We ran r2SCAN on Mo₂N₃ [P6₃/mcm, hexagonal] and found that its enthalpy of formation is -0.44 eV/atom.
We ran r2SCAN+U on ZnNi₁₂O₆(OH)₁₀F₄ [C2/m, monoclinic] and found that its mean atomic volume is 8.6 A^3/atom.